PbTiO3 (space group P4mm) by GGA-PBEsol (remark: doubtful) -> lattice thermal conductivity along the c axis at 300 K 3.183 W/(m K) [experiment: thermal conductivity = 2 W/(m K) (single crystal)]
delafossite copper(I) aluminate (space group R-3m), ε_biax = -1% in the (0001) plane by GGA-PBEsol (remark: doubtful) -> lattice thermal conductivity along the c axis at 300 K 78.52 W/(m K) [experiment: unstrained CuAlO2 (delafossite, R-3m): thermal conductivity = 3.5 W/(m K) (298 K, bulk material)]
AlB2N2P (space group I-4m2), uniaxial [100] strain of -2.4% by GGA-PBEsol (remark: doubtful) -> lattice thermal conductivity along the c axis at 300 K 69.18 W/(m K)
hexagonal zinc telluride (space group P63mc) by GGA-PBEsol (remark: doubtful) -> lattice thermal conductivity along the c axis at 300 K 17.12 W/(m K) [experiment: ZnTe (cubic, F-43m): thermal conductivity = 0.18 W/(cm K), or 18 W/(m K) (300 K)]
2H-aluminium phosphide by GGA-PBEsol (remark: doubtful) -> lattice thermal conductivity along the c axis at 300 K 77.58 W/(m K) [experiment: AlP (cubic, F-43m): thermal conductivity = 92 W/(m K)]